Calculated properties

Formula & Case & Functional & Remark & Result \\
\hline
hydrogen-terminated silicon (111) with one Si-H bond per top-layer atom & etch step (*Si)3Si• + PF5(g) → (*Si)3SiF + PF4(g) (the dangling bond taking F from PF5), computational cell spanning 1.15 nm² in the surface plane & transition-state theory on RPBE//r2SCAN+rVV10 & r2SCAN+rVV10 missed its lab check on barriers; semilocal DFT tends to lower or remove radicals' barriers & log10 of the rate of crossing the barrier in s⁻¹ (from the gas at 1 Torr, per free site, 25 °C) -11.4; log10 of the rate of crossing the barrier in s⁻¹ (from the gas at 1 Torr, per free site, 250 °C) -5.4; log10 of the rate of crossing the barrier in s⁻¹ (from the gas at 1 Torr, per free site, 600 °C) -1.9 \\
a-SiO$_{2}$ with a surface fluorine concentration of 4.1 at./nm² & etch step (*O)SiF3 + CF4(g) → *OCF3 + SiF4(g) (CF4 breaking the last Si-O back bond; once the site has reacted with 1 HF), Si site with initial Si-F bond lengths of 1.56, 1.57 and 1.57 Å and Si-O of 1.61 Å, cleavage of the 1.61 Å bond, 1.45 nm² surface cell & transition-state theory on r2SCAN+rVV10 & this method missed its lab check on barriers; one patch of a glass that a learned potential made; one site of one small amorphous model; the surface is metastable, as it has a lower form & log10 of the rate of crossing the barrier in s⁻¹ (from the gas at 1 Torr, per free site, 25 °C) -45.8; log10 of the rate of crossing the barrier in s⁻¹ (from the gas at 1 Torr, per free site, 250 °C) -25.5; log10 of the rate of crossing the barrier in s⁻¹ (from the gas at 1 Torr, per free site, 600 °C) -14.5; log10 of the rate constant of crossing the barrier in s⁻¹ (from the adsorbed state, 25 °C) -38.3; log10 of the rate constant of crossing the barrier in s⁻¹ (from the adsorbed state, 250 °C) -17.0 \\
hydrogen-terminated Si(001)-2×1 surface & reaction SnH4(g) + H* → SnH3* + H2(g) (exchange with a surface group; the two bonds swap partners) at a surface Ge atom next to Ge, cell cross-section 2.36 nm² parallel to the surface & transition-state theory on ωB97M-V//r2SCAN+rVV10 with a CCSD(T) cluster correction & not checked against measurements & log10 of the rate of crossing the barrier in s⁻¹ (from the gas at 1 Torr, per free site, 400 °C) -11.6; log10 of the rate of crossing the barrier in s⁻¹ (from the gas at 1 Torr, per free site, 600 °C) -8.2; log10 of the rate of crossing the barrier in s⁻¹ (from the gas at 1 Torr, per free site, 800 °C) -6.0; log10 of the rate of crossing the barrier in s⁻¹ (from the gas at 1 Torr, per free site, 1000 °C) -4.4; log10 of the rate constant of crossing the barrier in s⁻¹ (from the adsorbed state, 400 °C) -4.0; log10 of the rate constant of crossing the barrier in s⁻¹ (from the adsorbed state, 600 °C) -0.3 \\